DFT results

formula  theory  remark  thermochemical threshold energy at 0 K [eV]
ion-pair production in the gas phase (e + BClI2 → BClI⁺ + I⁻ + e)  ωB97M-V//ωB97X-D3(BJ)  not checked against measurements  7.37
gas-phase ion-pair formation e⁻ + SbEt → Sb⁻ + C2H5⁺ + e⁻  B2GP-PLYP-D3(BJ)//ωB97X-D3(BJ)  not checked against measurements  9.01
ion-pair production in the gas phase (e + GaClBr2 → GaClBr⁺ + Br⁻ + e)  r²SCAN-D4//ωB97X-D3(BJ)  not checked against measurements  8.27
the gas-phase dissociative ionization e⁻ + CHFI → CFI⁺ + H + 2 e⁻  B2GP-PLYP-D3(BJ)//ωB97X-D3(BJ)  not checked against measurements  12.57